Q: What does DFT (r2SCAN) give for the neutral Vac_Ni defect (9-fold site) in Sc3Ni2In4 in P-6, hexagonal (27-atom cell, from the pure elements)?
A: The defect formation energy is 1.55 eV.

Task: estimate the DFT (r2SCAN) result for the neutral Vac_W defect in TiNbWRu in Pmmm, orthorhombic (32-atom cell, from the pure elements).
Answer: defect formation energy 1.86 eV

Q: What does r2SCAN+D3(BJ)+SOC give for the neutral Zn_i defect in BaMgZn2Al2 in P-3m1, trigonal (24-atom cell, from the pure elements)?
A: The defect formation energy is 0.78 eV.

Q: What does r2SCAN+SOC give for the neutral Vac_La defect (13-fold site) in La3GeN in C2/m, monoclinic (30-atom cell, from the pure elements) (remark: doubtful: it includes the strain energy of another functional's geometry)?
A: The defect formation energy is 0.60 eV.

Task: estimate the DFT (r2SCAN) result for a neutral S vacancy (site 1 of 4) in Cd5ZnS6 in R3 (24-atom cell, from the pure elements).
Answer: defect formation energy 2.79 eV

Task: estimate the DFT (r2SCAN) result for the neutral Vac_Cs defect in β-CsBiS2 (32-atom cell, from the pure elements).
Answer: defect formation energy 3.91 eV

Q: What does PET-OMat-S (machine-learned potential) give for a neutral Co vacancy in RuRh3Co2Al6 in P4/mmm (48-atom cell, from the pure elements)?
A: The defect formation energy is 1.41 eV.

Q: What does hybrid DFT (HSE06) give for a neutral Rb vacancy (site 3 of 3) in FrRb3Te2 in P-4m2 (24-atom cell, from the pure elements) (remark: doubtful: it includes the strain energy of another functional's geometry)?
A: The defect formation energy is 2.86 eV.

Q: What does DFT (r2SCAN) give for the neutral Vac_C defect (site 2 of 3) in Zr6C5O in C2/m, monoclinic (36-atom cell, from the pure elements)?
A: The defect formation energy is 1.90 eV.

Q: What does SCAN+rVV10 give for the neutral Te_Si defect in Cu2ZnSiSe2Te2 in Fmm2, orthorhombic (32-atom cell, from the pure elements) (remark: doubtful: it includes the strain energy of another functional's geometry)?
A: The defect formation energy is 1.79 eV.

Task: estimate the DFT (PBEsol) result for a neutral Ni vacancy (9-fold site) in ScNiAl in P31m (27-atom cell, from the pure elements).
Answer: defect formation energy 1.60 eV

Q: What does hybrid DFT (HSE06) give for a neutral O vacancy (2-fold site) in NaFeGe2O6 in C2/c (40-atom cell, from the pure elements) (remark: not the ground state; doubtful: it includes the strain energy of another functional's geometry)?
A: The defect formation energy is 3.44 eV.

Q: What does DFT (r2SCAN) give for the neutral Vac_Ni defect (next to 2 Ag, 1 Au, 3 In and 4 Ni) in Ni6AuAg3In2 in P3m1, trigonal (36-atom cell, from the pure elements)?
A: The defect formation energy is 0.58 eV.

Q: What does DFT (r2SCAN) give for the neutral Al_Mg defect (site 2 of 2) in Mg3Ag12Al in P4/mmm, tetragonal (32-atom cell, from the pure elements)?
A: The defect formation energy is 0.41 eV.

Q: What does PET-OMat-S (machine-learned potential) give for the neutral Vac_Al defect in Sc4AgCu2Al in R-3m, rhombohedral (32-atom cell, from the pure elements)?
A: The defect formation energy is 1.71 eV.

Q: What does hybrid DFT (HSE06) give for a neutral W vacancy in SrW4O12 in Im-3m (34-atom cell, from the pure elements) (remark: doubtful: it includes the strain energy of another functional's geometry)?
A: The defect formation energy is 13.74 eV.